| compound | symmetry | method | shear modulus [GPa] | Young's modulus [GPa] |
|---|---|---|---|---|
| Y2ZrBi2Se | P63/mmc | DFT-r2SCAN | 43 | 108 |
| VNb2O3 | P4/mmm | DFT-r2SCAN | 141 | 354 |
| PdFe3Sb4 | P6_3/mmc | DFT-PBEsol | 63 | 162 |
| IrLi4O4 | C2/m | DFT-r2SCAN | 32 | 84 |
| FeLi2O3 | C2/m | r2SCAN+U | 62 | 157 |
| TiSi2N4 | Fd-3m | DFT-r2SCAN | 141 | 363 |
| GaCo4Ge3 | R3 | DFT-r2SCAN | 92 | 234 |
| RhSbTe | P2_13 | DFT-r2SCAN | 73 | 180 |